Computed values

DFT (r2SCAN) predicts that the (100) surface of rutile TiO2 in P42/mnm (11.5 Å film) (remark: doubtful: it includes the strain energy of another functional's geometry) has a specific surface energy of 0.99 J/m². Measurements on TiO2 (rutile, P42/mnm) find a mean surface energy of 2.2 J/m² (surface enthalpy). DFT (r2SCAN) gives the (0001) facet of geikielite (MgTiO3) in R-3, rhombohedral (9.4 Å thick film) a specific surface energy of 2.13 J/m².